{"compound": "Hf2TiPd4As4", "space_group": "P1", "system": "Lu dopant on a Hf site (Lu_Hf) (15-fold site), 1 in 6", "method": "revTPSS", "remark": "doubtful: it includes the strain energy of another functional's geometry", "substitution energy E_sub [eV]": -0.6}
{"compound": "SrTiF5", "space_group": "C2/c", "system": "Zr dopant on a Ti site (Zr_Ti), 1 in 4", "method": "r2SCAN+rVV10", "remark": "doubtful: it includes the strain energy of another functional's geometry", "substitution energy E_sub [eV]": 0.0}
{"compound": "L12 TiPt3", "space_group": "Pm-3m", "system": "Ru substituting for Ti, 1 in 8", "method": "MACE-MPA-0 (machine-learned potential)", "substitution energy E_sub [eV]": 4.0}
{"compound": "Cu3Au-type MnPt3", "system": "Pb dopant on a Mn site (Pb_Mn), 1 in 8", "method": "r²SCAN", "remark": "doubtful", "substitution energy E_sub [eV]": 1.9}
{"compound": "ordered ScAs0.25Sb0.75", "space_group": "Cmmm", "system": "Se dopant on an As site (Se_As), 1 in 4", "method": "r²SCAN", "substitution energy E_sub [eV]": -0.8}
{"compound": "Nb2C", "space_group": "P-3m1", "system": "Y dopant on a Nb site (Y_Nb), 1 in 18", "method": "MACE-MPA-0 (machine-learned potential)", "substitution energy E_sub [eV]": 1.3}
{"compound": "VW2", "space_group": "I4/mmm", "system": "Sn dopant on a vanadium site (Sn_V), 1 in 9", "method": "HSE", "substitution energy E_sub [eV]": 2.3}
{"compound": "ZrS", "space_group": "P4/nmm", "system": "P dopant on a S site (P_S), 1 in 16", "method": "vdW-DF-cx", "remark": "doubtful: it includes the strain energy of another functional's geometry", "substitution energy E_sub [eV]": 0.9}
{"compound": "Pt4Pd5In4", "space_group": "P-1", "system": "Ga dopant on an In site (Ga_In), 1 in 8", "method": "rev-vdW-DF2", "remark": "doubtful: it includes the strain energy of another functional's geometry", "substitution energy E_sub [eV]": -0.2}
{"compound": "TiHf2TaSe8", "space_group": "P2/m", "system": "V substituting for Hf (site 1 of 2), 1 in 4", "method": "PET-OMat-S (machine-learned potential)", "remark": "doubtful: it includes the strain energy of another functional's geometry", "substitution energy E_sub [eV]": 2.1}
{"compound": "Nb4SnC2P", "space_group": "P-6m2", "system": "Bi substituting for Sn, 1 in 4", "method": "r²SCAN", "substitution energy E_sub [eV]": 0.8}
{"compound": "φ-AgIn2", "space_group": "I4/mcm", "system": "Au dopant on an In site (Au_In), 1 in 16", "method": "HSE", "substitution energy E_sub [eV]": 0.1}